At the one-shot HSE06 on r2SCAN+rVV10 orbitals and geometries level, a freestanding ZrO₂ membrane with (001) faces and 6 cation layers, derived from the polar oIII polymorph (Pca2_1) (polar c axis, 1 × 2 in-plane cell, 2 OH⁻/H⁺ pairs (OH⁻ added to the positive face, H⁺ to the negative face), Al_Zr and F_O co-doping at 1 and 1 per 53 Å² cell, dopants at the negative face in its outermost cation layer) (remark: the same calculation in r2SCAN+rVV10 missed its lab check; includes a rearrangement of a face with the dopants in the middle) shows a segregation energy from the film's middle (negative if favorable) of -1.139 eV per Al.
At the r2SCAN on r2SCAN+rVV10 geometries level, a freestanding HfO₂ membrane with (111) faces and 6 cation layers, derived from the polar oIII polymorph (Pca2_1) (polar axis along c, 1×2 supercell (90 Å²) with 2 OH⁻ adsorbed on the positive surface and 2 H⁺ on the negative surface, 2 Al substituting for Hf and 1 oxygen vacancy, dopants in the outermost cation layer of the positive polar surface) (remark: the same calculation in r2SCAN+rVV10 missed its lab check; includes a lasting rearrangement of the host) shows a segregation energy from the film's middle (negative if favorable) of -1.331 eV per Al.